DFT results

Q: What does transition-state theory on r2SCAN+rVV10 (no better than guessing on published processes) give for the initial uptake of tricarbonyl(trimethylenemethane)ruthenium after the inhibitor aniline (100 Pa; a full layer wherever it stays) on bare Ru(0001) versus amorphous SiO2 with 4.1 Si-CH3 per nm² (precursor gas at 10 Pa) (remark: this method missed its lab check on sticking probabilities; first steps on ideal surfaces, not a film's selectivity; one patch of a glass that a learned potential made; the slab may have a lower form; this approach missed its lab check on selectivity; uptake on Ru(0001) may be too high; uptake on methylated SiO2 is rough)?
A: The log10 of the uptake rate on Ru(0001) over that on methylated SiO2 (150 °C) is 19.5, the log10 of the uptake rate on Ru(0001) over that on methylated SiO2 (250 °C) is 16.2 and the log10 of the uptake rate on Ru(0001) over that on methylated SiO2 (350 °C) is 13.9.